Q: What does transition-state theory on PBEsol with r2SCAN+rVV10's prefactor give for a single arsenic adatom on a bare GaAs(110) surface (remark: the same calculation in r2SCAN+rVV10 missed its lab check on barriers; a lower route may have been missed)?
A: The hopping rate per path in the second easiest direction at 25 °C is 2.2e-05 s⁻¹, the hopping rate per path in the second easiest direction at 100 °C is 0.067 s⁻¹, the hopping rate per path in the second easiest direction at 250 °C is 630 s⁻¹ and the hopping rate per path in the second easiest direction at 400 °C is 100000 s⁻¹.